Relaxed structures from a DFT study of these cases:
- a Ga dangling bond (backed by three N) with added H near the interface of Al2SiO5 on GaN(0001)
- a Ga dangling bond (backed by three N) near the interface of Al2SiO5 on GaN(0001)

They can include metastable forms and reference structures, such as a clean host or a free molecule. Learned potentials proposed many of the starting structures, and made any amorphous part.

A periodic cell (Al30Ga75H4N75O76Si15, charge +1, net moment 1 μB), relaxed in HSE06:
275
Lattice="11.4785 0 0 -0.4415 11.47 0 0.5053 -0.5656 23.5528" pbc="T T T"
N 3.583 0.927 0.037
N 0.464 1.666 0.067
N 2.692 3.964 0.096
N 8.071 5.554 0.086
N 10.281 7.848 0.075
N 7.234 8.605 0.054
N 0.992 10.138 0.051
N 9.377 10.873 0.084
Ga 8.455 0.728 0.491
Ga 5.381 1.495 0.494
Ga 7.568 3.733 0.543
Ga 3.632 7.538 0.527
Ga 10.68 3.006 0.641
Ga 4.504 4.516 0.579
Ga 1.415 5.3 0.627
Ga 9.871 6.008 0.612
Ga 6.691 6.827 0.624
Ga 5.846 9.837 0.556
Ga 2.815 10.557 0.589
Ga 2.238 2.193 0.69
Ga 0.584 8.334 0.658
Ga 8.933 9.084 0.723
Ga -0.336 11.382 0.717
N 8.469 0.69 2.481
N 5.394 1.445 2.481
N 7.596 3.741 2.517
N 3.614 7.562 2.533
N 5.846 9.882 2.529
N 2.29 2.191 2.618
N 10.687 2.98 2.593
N 4.507 4.498 2.556
N 1.425 5.295 2.584
N 9.824 6.04 2.574
N 6.721 6.81 2.586
N 0.561 8.333 2.595
N 8.946 9.101 2.642
N 2.757 10.617 2.557
N -0.347 11.379 2.638
Ga 6.715 0.187 3.166
Ga 3.644 0.923 3.194
Ga 0.526 1.7 3.247
Ga 8.909 2.467 3.17
Ga 5.833 3.227 3.159
Ga 2.749 3.995 3.192
Ga 11.141 4.765 3.211
Ga 8.044 5.524 3.179
Ga 4.945 6.287 3.168
Ga 1.884 7.06 3.231
Ga 10.273 7.816 3.23
Ga 7.155 8.594 3.201
Ga 4.081 9.339 3.172
Ga 1.004 10.116 3.234
Ga 9.349 10.899 3.222
N 6.718 0.184 5.13
N 8.921 2.465 5.129
N 5.831 3.231 5.12
N 8.046 5.526 5.139
N 4.945 6.291 5.129
N 4.071 9.352 5.139
N 3.63 0.932 5.154
N 0.536 1.696 5.194
N 2.741 3.989 5.153
N 11.142 4.76 5.159
N 1.868 7.063 5.178
N 10.267 7.83 5.178
N 7.155 8.595 5.156
N 0.988 10.122 5.183
N 9.363 10.893 5.169
Ga 11.57 -0.087 5.829
Ga 8.479 0.693 5.793
Ga 5.388 1.457 5.778
Ga 2.307 2.21 5.811
Ga 10.683 2.979 5.787
Ga 7.594 3.739 5.765
Ga 4.506 4.512 5.771
Ga 1.428 5.273 5.795
Ga 9.814 6.04 5.776
Ga 6.704 6.804 5.766
Ga 3.64 7.571 5.795
Ga 0.553 8.346 5.826
Ga 8.922 9.104 5.794
Ga 5.826 9.871 5.786
Ga 2.753 10.621 5.819
N 8.495 0.689 7.739
N 5.38 1.462 7.723
N 10.694 2.977 7.734
N 7.598 3.733 7.716
N 4.5 4.511 7.721
N 1.434 5.274 7.738
N 9.829 6.038 7.715
N 6.702 6.797 7.715
N 3.644 7.563 7.738
N 8.929 9.095 7.745
N 5.824 9.87 7.738
N 11.566 -0.096 7.791
N 2.304 2.204 7.778
N 0.567 8.358 7.776
N 2.747 10.615 7.781
Ga 6.716 0.196 8.346
Ga 8.051 5.531 8.308
Ga 3.641 0.921 8.413
Ga 0.523 1.696 8.395
Ga 8.936 2.473 8.377
Ga 5.821 3.247 8.365
Ga 2.752 4.003 8.396
Ga 11.152 4.757 8.359
Ga 4.944 6.278 8.403
Ga 1.888 7.054 8.39
Ga 10.273 7.822 8.363
Ga 7.153 8.58 8.36
Ga 4.07 9.326 8.428
Ga 9.349 10.869 8.424
Ga 0.99 10.137 8.474
N 8.072 5.546 10.229
N 6.709 0.228 10.264
N 8.948 2.492 10.332
N 5.812 3.267 10.307
N 11.166 4.754 10.303
N 1.891 7.052 10.316
N 10.306 7.81 10.294
N 7.14 8.567 10.295
N 3.639 0.915 10.377
N 0.502 1.694 10.352
N 2.738 4.005 10.359
N 4.937 6.256 10.356
N 4.068 9.296 10.376
N 9.308 10.86 10.397
N 0.976 10.172 10.479
Ga 5.402 1.468 10.942
Ga 2.285 2.205 10.889
Ga 7.596 3.794 10.857
Ga 9.829 6.038 10.853
Ga 6.717 6.777 10.89
Ga 0.578 8.324 10.944
Ga 5.84 9.885 10.899
Ga 11.483 -0.06 11.049
Ga 8.436 0.717 10.964
Ga 10.699 3.007 10.982
Ga 1.427 5.301 10.966
Ga 8.906 9.022 10.995
Ga 4.495 4.507 11.051
Ga 3.631 7.521 11.112
Ga 2.811 10.592 11.116
H 9.029 8.658 12.477
O 6.016 10.347 12.605
O 2.233 2.089 12.744
O 7.573 3.828 12.701
O 9.792 5.67 12.69
O 6.849 6.404 12.67
O 0.952 8.188 12.744
O 8.346 1.086 12.827
O 5.457 1.823 12.796
O 11.085 0.38 12.894
O 11.107 3.16 12.878
O 4.156 4.158 12.915
O 1.175 5.453 12.859
O 3.554 7.064 12.88
O 3.296 10.442 12.878
Al 7.114 2.262 13.419
Al 0.615 1.779 13.517
Al 11.13 4.832 13.496
Al 8.198 5.429 13.505
Al 3.864 2.236 13.604
Al 2.155 6.638 13.796
Al 9.504 0.185 13.882
O 8.147 10.089 13.999
Si 6.461 10.075 14.091
Si 0.553 8.813 14.178
Al 6.36 7.039 14.275
Si 4.282 4.758 14.448
O 1.339 10.192 14.445
Si 2.87 10.793 14.377
O 10.496 8.874 14.467
O 3.455 0.891 14.639
O 8.132 7.032 14.608
O 5.951 8.645 14.606
O 5.565 5.596 14.829
Al 8.839 8.63 14.847
O 8.788 4.478 14.865
O 7.125 2.405 15.089
O 4.098 3.246 15.133
O 2.957 5.504 15.101
O 1.16 7.532 15.067
O 6.49 -0.291 15.159
O 0.786 1.726 15.187
O 11.203 5.255 15.268
O 9.724 0.76 15.456
O 3.562 10.283 15.833
Si 9.777 4.763 16.034
Al 0.108 6.763 16.43
O 8.614 9.233 16.412
Al 5.623 -0.378 16.644
Al 1.091 0.854 16.581
Si 6.693 2.439 16.584
Al 3.664 2.4 16.749
O 5.33 1.518 16.84
O 10.111 3.385 16.87
O 0.787 10.606 16.884
Al 9.503 1.347 17.009
O 1.763 3.519 16.983
Al 2.775 5.04 16.97
O 9.701 6.121 16.956
O 6.611 3.887 17.233
O 2.716 0.994 17.302
O 1.47 6.191 17.418
O 11.175 8.172 17.377
Al 2.668 10.646 17.382
O 7.797 1.619 17.54
Al 11.709 3.253 17.716
O 4.013 3.887 17.743
O 3.896 6.613 17.704
O 6.711 6.779 17.756
Si 8.153 9.699 17.829
O 6.543 10.133 17.768
O 11.31 1.397 17.882
Si 0.408 9.438 17.962
O 9.381 -0.283 18.224
Al 8.436 6.737 18.228
O 2.036 9.062 18.184
O 4.223 10.802 18.203
Al 2.417 7.331 18.448
Si 5.319 6.898 18.536
Al 5.561 4.084 18.599
O 8.455 8.445 18.817
Al 10.76 0.149 19.249
O 11.32 4.099 19.184
Al 5.447 10.061 19.214
O 11.259 10.2 19.203
O 8.838 5.318 19.275
O 4.968 8.303 19.293
Al 7.538 1.731 19.396
O 9.159 2.551 19.484
O 5.374 5.583 19.561
O 6.196 2.82 19.651
Si 9.763 4.097 19.674
O 7.102 0.079 19.974
O 2.071 6.966 20.052
O 10.686 0.903 20.901
O 5.349 10.025 21.079
O 1.744 -0.37 21.32
O 1.417 2.57 21.323
O 10.123 3.827 21.304
O 2.322 4.728 21.32
O 9.391 7.3 21.319
O 7.653 1.974 21.357
O 4.606 2.618 21.427
O 6.349 7.49 21.361
O 2.924 9.04 21.381
O 8.034 9.846 21.359
Al 9.432 2.149 21.522
Si 6.235 2.935 21.511
O 6.686 4.478 21.516
Al 5.658 5.872 21.505
O 0.305 6.038 21.491
Si 2.403 6.358 21.498
O 4.042 6.678 21.518
Al 4.606 8.434 21.52
O 0.229 8.654 21.469
Si 6.753 10.798 21.478
Al 0.462 4.234 21.574
Al 7.927 8.131 21.703
Al 0.827 0.993 21.76
Al 3.047 3.209 21.799
Si 1.518 9.594 21.826
Si 10.877 7.32 21.87
H 4.036 0.363 22.572
H 8.537 5.002 22.62
H 9.886 10.228 22.62
N 7.175 -0.343 23.257
N 9.463 1.935 23.429
N 6.311 2.692 23.428
N 2.312 6.524 23.381
N 11.689 4.174 23.523
N 5.471 5.716 23.541
N 4.629 8.741 23.499
